First-principles data

| Formula | Space group | System | Theory | Mean separation ⟨d⟩ between zinc and its 4 closest neighbors [Å] | Mean separation ⟨d⟩ between magnesium and its 4 closest neighbors [Å] |
|---|---|---|---|---|---|
| MgZnSSe | Pm | 2 + 2 superlattice | PBE | 2.448 | 2.503 |